Simulation summary

ordered Cu$_2$ZnSn$_{0.5}$Ge$_{0.5}$Se$_4$ [Amm2, orthorhombic] by HSE06 (remark: doubtful: it includes the strain energy of another functional's geometry) → enthalpy of mixing ΔH$_{mix}$ from the I-42m end members Cu$_2$ZnSnSe$_4$ and Cu$_2$ZnGeSe$_4$ 3.885 meV per atom
AlGa$_4$Co [I4/mcm, tetragonal] by r²SCAN+SOC → density of states within about 0.4 eV of the Fermi energy 0.369 states/eV per atom
Au$_4$Ag$_4$Hf [Cm, monoclinic] by vdW-DF2 → density of states within about 0.4 eV of the Fermi energy 0.483 states/eV per atom
K2NiF4-type dicalcium silicate [I4/mmm, tetragonal], W$_\text{Si}$ center, substituted fraction x = 1/5 by PBEsol+U → net magnetic moment of the simulation cell (spin only) 2 Bohr magnetons, largest atomic spin magnetic moment 1.249 Bohr magnetons
C15 Cr$_2$Nb, Cu$_\text{Nb}$ center, substituted fraction x = 1/8 by SG4 → density of states within about 0.4 eV of the Fermi energy 0.919 states/eV per atom
InBi$_3$S$_6$ [Cm, monoclinic], Zn$_\text{Bi}$ center (site 3 of 3), substituted fraction x = 1/9 by HSE06 (remark: doubtful: it includes the strain energy of another functional's geometry) → substitution energy E$_{sub}$ 0.4 eV
Cu$_2$Ba$_3$O$_5$, thin (010)-oriented layer, slab thickness of about 8 Å, indexed in the ordered cell, Ba atoms nearest the surface replaced with Ca by PBEsol → largest atomic spin magnetic moment 0.262 Bohr magnetons
Zr$_3$GeSi [C2/m, monoclinic], Sb$_\text{Si}$ center, substituted fraction x = 1/6 by r²SCAN → density of states within about 0.4 eV of the Fermi energy 0.665 states/eV per atom
Sc$_8$C$_3$O [R-3m, rhombohedral], Ti$_\text{Sc}$ center (next to 3 C), substituted fraction x = 1/16 by r²SCAN+SOC → density of states within about 0.4 eV of the Fermi energy 0.607 states/eV per atom
InGa3Se3S [R3m], Al substituting for Ga (next to 1 Ga and 3 S), 1 in 12 by PET-OMat-S+D3(BJ) (machine-learned potential) → substitution energy E$_{sub}$ -0.4 eV
In$_3$Au$_2$PtY$_3$ [P-62m, hexagonal], (10-10) facet, 19.9 Å thin film by vdW-DF3-opt1 (remark: doubtful) → density of states within about 0.2 eV of the Fermi energy 0.663 states/eV per atom
Ge2SbS3 [P-1], neutral Ge vacancy (3-fold site), 36-atom cell, from the pure elements by rVV10 → formation energy 1.3 eV
W$_3$NbS$_5$Te$_3$ [P3m1, trigonal] by HSE03 → density of states within about 0.4 eV of the Fermi energy 0.237 states/eV per atom
CuTi$_5$ [Cmmm, orthorhombic], Ni$_\text{Cu}$ center, substituted fraction x = 1/6 by PBEsol → substitution energy E$_{sub}$ -0.3 eV
ordered HfSe$_{1.5}$Te$_{0.5}$ [Pm, monoclinic], 2D form, 2L by r²SCAN+D3(BJ) (remark: doubtful) → E$_{vac}$ − E$_{VBM}$ 5.2 eV
HfPbSc$_2$O$_6$ [R3, rhombohedral], Mn$_\text{Sc}$ center (site 2 of 2), substituted fraction x = 1/8 by r²SCAN+rVV10 → net magnetic moment of the simulation cell (spin only) 4 Bohr magnetons, largest atomic spin magnetic moment 3.533 Bohr magnetons
Ca4PdAg [P4/mmm], neutral Pd vacancy, 24-atom cell, from the pure elements by revTPSS (remark: doubtful: it includes the strain energy of another functional's geometry) → formation energy 1.5 eV
wurtzite-stannite CdCu$_2$SiSe$_4$, Au$_\text{Cd}$ center, substituted fraction x = 1/4 by r²SCAN → substitution energy E$_{sub}$ 1.7 eV
double perovskite strontium aluminum tantalate, Cr$_\text{Al}$ center, substituted fraction x = 1/4 by PBEsol → net magnetic moment of the simulation cell (spin only) 2.999 Bohr magnetons, largest atomic spin magnetic moment 2.582 Bohr magnetons
RhPd2Cu5 [I4/mmm] by LDA → density of states within about 0.2 eV of the Fermi energy 0.897 states/eV per atom
perovskite TiYO$_3$ by HSE12s (remark: doubtful) → calculated largest spacing between adjacent energy levels near the Fermi level 2.931 eV [expt.: band gap = 1.0 eV (perovskite, Mott insulator)]
SnHfSe$_2$Te$_2$ [P3m1, trigonal], I$_\text{Te}$ center (next to 3 Sn), substituted fraction x = 1/8 by LDA → density of states within about 0.4 eV of the Fermi energy 0.274 states/eV per atom
Zn$_2$AuRu [P4/mmm, tetragonal], neutral Au$_\text{Zn}$ center, 32-site supercell by r²SCAN+SOC → density of states within about 0.4 eV of the Fermi energy 0.405 states/eV per atom
Al$_2$In$_2$BAs$_5$ [Cm, monoclinic] by r²SCAN → hole effective mass (harmonic mean over directions) 0.150 m0